{"compound": "InGaN2", "space_group": "P3m1", "system": "-3% biaxial strain in the (11-20) plane", "method": "PBEsol", "energy relative to the unstrained cell [meV/atom]": 21.84, "mean in-plane stress, positive in tension [GPa]": -8.489}
{"compound": "alpha-CaF2", "system": "+1% uniaxial strain along [001]", "method": "PBE", "energy relative to the unstrained cell [meV/atom]": 0.408, "uniaxial stress, positive in tension [GPa]": 1.353}